At the r2SCAN+U level, KCe2Cl4F3 (No. 65) shows a nearest-neighbour Ce–F distance of 2.28 Å, a nearest-neighbour Ce–Cl distance of 2.86 Å and a nearest-neighbour K–Cl distance of 3.30 Å.